Simulation summary

Formula & Symmetry & Case & Theory & Result \\
\hline
Ac$_{3}$Rh$_{2}$ intermetallic & R$\bar{3}$c & - & r2SCAN & energy of formation -0.65 eV/atom \\
BaPtAuSn$_{2}$ intermetallic & P4/nmm & - & r2SCAN & volume 25.1 Å³/atom \\
Sr$_{12}$Co$_{6}$GeSi$_{11}$O$_{42}$ & P1 & - & r²SCAN+U & density 4.06 g/cm³; energy above competing phases 0 meV/atom \\
BaNb$_{4}$O$_{6}$ (barium niobium oxide) & P4/mmm & (001) slab & r2SCAN & adsorption energy of F by r2SCAN -1.947 eV \\
La$_{3}$InTe$_{6}$ (lanthanum indium telluride) & Pnnm & - & r2SCAN & volume 33.7 Å³/atom \\
AgHgPO$_{4}$ & Fdd2 & N$_{\mathrm{O}}$ defect & r²SCAN, against HSE06's band edges & defect's deepest level, from the nearer band edge 0.69 eV; dopant acceptor level above the valence-band top 1.18 eV \\
Hf$_{4}$NiGa intermetallic & P4/mcc & - & r2SCAN & shear modulus 21 GPa; Young's modulus 61 GPa \\
BiGaO4 & Cmmm & - & r2SCAN & bulk modulus 181 GPa \\